Computed values

4H-SiC (P63mc) with Bi on 6.25% of the C sites (3.0×10²¹ cm⁻³), periodic array of neutral dopants, site beside 4 Si (hexagonal), at the undoped r2SCAN lattice, site symmetry 3m, no spin-orbit coupling by HSE06 on r2SCAN geometries (remark: not checked against measurements; another form is close in energy, and other methods may prefer it; the valence band edge is ill-defined) => calculated mean energy of the lowest majority-spin Bi p level in the gap (above the valence band edge) 0.220 eV, calculated bottom of the lowest majority-spin Bi p level in the gap (above the valence band edge) 0.150 eV, calculated top of the lowest majority-spin Bi p level in the gap (above the valence band edge) 0.340 eV, filling of the lowest majority-spin Bi p level in the gap 100 %, share on Bi of the lowest majority-spin Bi p level in the gap 36 %